Simulation summary

Formula	Theory	Remark	Result
SiClF* → SiF* + Cl* on the Si-terminated tetragonal MoSi2(112) surface	harmonic transition-state theory on RPBE//rev-vdW-DF2	-	log10 of the forward rate constant in s⁻¹ (200 °C) 8.9; log10 of the forward rate constant in s⁻¹ (300 °C) 9.5; log10 of the forward rate constant in s⁻¹ (400 °C) 9.9
reaction Ti(CH3)2Cp2* → Ti(cyclo[CCHCHCHCH])(CH3)2(Cp)* + H* on Si-terminated C54-TiSi2(111)	harmonic transition-state theory on rev-vdW-DF2	this method missed its lab check on barriers	log10 of the forward rate constant in s⁻¹ (200 °C) 2.2; log10 of the forward rate constant in s⁻¹ (300 °C) 3.8; log10 of the forward rate constant in s⁻¹ (400 °C) 4.9; log10 of the backward rate constant in s⁻¹ (300 °C, per site at unit coverages) 1.1; log10 of the reaction probability per collision from the gas (300 °C) -8.1
dissociation step CH2C(C)CH2(ad) → CH2CC(ad) + CH2(ad) on β-Mo2N(001) with mixed Mo/N termination	harmonic transition-state theory on RPBE//rev-vdW-DF2	the program warned about an electronic state	log10 of the forward rate constant in s⁻¹ (200 °C) -3.8; log10 of the forward rate constant in s⁻¹ (300 °C) -0.7; log10 of the forward rate constant in s⁻¹ (400 °C) 1.4; log10 of the backward rate constant in s⁻¹ (300 °C, per site at unit coverages) 1.6
the reaction SiHN(C(CH3)(NCH(CH3)2))(CH(CH3)2)* → SiN(C(CH3)(NCH(CH3)2))(CH(CH3)2)* + H* on Co/Si-terminated CoSi2(110)	harmonic transition-state theory on RPBE//rev-vdW-DF2	the saddle has no imaginary mode on a rigid slab; the surface itself rearranges	log10 of the forward rate constant in s⁻¹ (200 °C) 12.9; log10 of the forward rate constant in s⁻¹ (300 °C) 13.0; log10 of the forward rate constant in s⁻¹ (400 °C) 13.1; log10 of the backward rate constant in s⁻¹ (300 °C, per site at unit coverages) 3.6